Simulation summary

stannite Cu₂CdSiTe₄ | r2SCAN (remark: no self-trapped carrier was found) | stabilisation energy of the self-trapped hole relative to the delocalised hole 0.00 eV
double perovskite Ba₂YSbO₆ | r2SCAN | stabilisation energy of the self-trapped hole relative to the delocalised hole 0.37 eV | separation between the STH level and the top of the valence band 1.51 eV
Cu₂MgSnS₄ (copper magnesium tin sulfide) in I4̄2m, #121 | r2SCAN (remark: no self-trapped carrier was found) | stabilisation energy of the self-trapped hole relative to the delocalised hole 0.00 eV
Ba₃Ga₃SbSi₂O₁₄ in P321, #150 | r2SCAN | stabilisation energy of the self-trapped hole relative to the delocalised hole 0.88 eV | separation between the STH level and the top of the valence band 2.20 eV | O-site self-trapped hole (STH) level above the valence band edge 2.20 eV
tetragonal cadmium diphosphide | r2SCAN (remark: no self-trapped carrier was found) | stabilisation energy of the self-trapped hole relative to the delocalised hole 0.00 eV
Cd₂P₂Se₆ (cadmium phosphorus triselenide) in C2/m, #12 | r2SCAN+rVV10 (remark: no self-trapped carrier was found) | stabilisation energy of the self-trapped hole relative to the delocalised hole 0.00 eV
ordered AgAlSe₁.₅S₀.₅ in C2, #5 | r2SCAN (remark: no self-trapped carrier was found) | stabilisation energy of the self-trapped hole relative to the delocalised hole 0.00 eV
AgZn₃InS₅ in P1, #1 | r2SCAN (remark: no self-trapped carrier was found) | stabilisation energy of the self-trapped hole relative to the delocalised hole 0.00 eV
ordered Mg₀.₂₅Cd₀.₂₅Zn₀.₅S in Pc, #7 | r2SCAN+rVV10 (remark: no self-trapped carrier was found) | stabilisation energy of the self-trapped hole relative to the delocalised hole 0.00 eV
Ca₄As₂Te in I4̄2d, #122 | r2SCAN+rVV10 (remark: no self-trapped carrier was found) | stabilisation energy of the self-trapped hole relative to the delocalised hole 0.00 eV
K2SeO3 in P-3 | r2SCAN+rVV10 | stabilisation energy of the self-trapped hole relative to the delocalised hole 0.784 eV | separation between the STH level and the top of the valence band 1.94 eV
MgTeO₄ in P2₁/c, #14 | r2SCAN | stabilisation energy of the self-trapped hole relative to the delocalised hole 0.52 eV | separation between the STH level and the top of the valence band 1.65 eV
ordered Rb₂Se₀.₅S₀.₅ in P4/mmm, #123 | r2SCAN+rVV10 | stabilisation energy of the self-trapped hole relative to the delocalised hole 0.238 eV | separation between the STH level and the top of the valence band 0.68 eV
berlinite (AlPO4) in P3121 | r2SCAN+rVV10 | stabilisation energy of the self-trapped hole relative to the delocalised hole 0.802 eV | separation between the STH level and the top of the valence band 2.15 eV
α-quartz germanium dioxide in P3₁21, #152 | r2SCAN+rVV10 | stabilisation energy of the self-trapped hole relative to the delocalised hole 0.79 eV | separation between the STH level and the top of the valence band 2.15 eV
Ba3(AsO4)2 in R-3m | r2SCAN | stabilisation energy of the self-trapped hole relative to the delocalised hole 0.99 eV | separation between the STH level and the top of the valence band 2.82 eV